Computed values

compound  space group  case  functional  remark  result
VTi2Si2C5  P3m1  -  GGA-PBEsol  -  unit-cell parameter a 3.180 Å; length of lattice vector c 13.14 Å; ρ_calc 3.794 g cm⁻³; nearest-neighbor distance averaged over all atoms 1.926 Å; smallest first-neighbour distance of vanadium 1.935 Å; largest V–ligand distance in the first coordination shell 1.949 Å
orthorhombic NbMoNi2Co4  Cmmm  at the lattice parameters of NbMoIr2Co4  GGA-PBEsol  doubtful: the average over energy may be far from the value at the Fermi level itself, and can even change the other way  average DOS within approximately ±0.2 eV of the Fermi level 0.826 states/eV per atom
trigonal Bi2CN2O2  P-3m1  under biaxial strain of +2.4% in the (10-10) plane  PET-OMat-S (machine-learned potential)  -  energy relative to the unstrained structure 7.032 meV/atom; half-trace of the in-plane stress tensor (compression negative) 2.889 GPa
hexagonal AlAuB4  P6/mmm  pressurized to 3 GPa  MS2  -  average DOS within approximately ±0.2 eV of the Fermi level 0.121 states/eV per atom
triclinic BSeS  P-1  -  PET-MAD-S 1.6+D3(BJ) (machine-learned potential)  -  Voigt–Reuss–Hill shear modulus 8.55 GPa; Young's modulus (Voigt–Reuss–Hill average) 20.86 GPa; Poisson's ratio (Voigt–Reuss–Hill average) 0.220
monoclinic Zn3SbI3  Pm  -  DFT-LDA  -  calculated smallest direct gap 0.832 eV
trigonal NaCuMnTeSe  P3m1  -  PET-OMat-S (machine-learned potential)  -  V/N 24 Å3/atom
Cu6ZnO8  Fm-3m  -  GGA-PBEsol  -  V/N 12 Å3/atom
orthorhombic PbBF5  Pmn21  at the lattice parameters of BaBF5  AM05  -  calculated smallest direct gap 5.478 eV
tetragonal MgAg2TiSe4  I-4  -  HSE  -  formation enthalpy -0.9 eV atom⁻¹
tetragonal Zr2N2O  I4/mmm  under biaxial strain of +3% in the (100) plane  SCAN+rVV10  -  energy relative to the unstrained structure 17.97 meV/atom; half-trace of the in-plane stress tensor (compression negative) 5.776 GPa
hexagonal Hf3TiBi2As2  P-6m2  -  PET-MAD-S 1.6 (machine-learned potential)  -  Voigt–Reuss–Hill shear modulus 57.47 GPa; Young's modulus (Voigt–Reuss–Hill average) 145.8 GPa; Γ-point frequency of the computational cell's topmost phonon branch 274.8 cm-1; E − E(P3m1 ordering) -0.504 meV/atom; Poisson's ratio (Voigt–Reuss–Hill average) 0.269; v_L (polycrystal) 4.064 km/s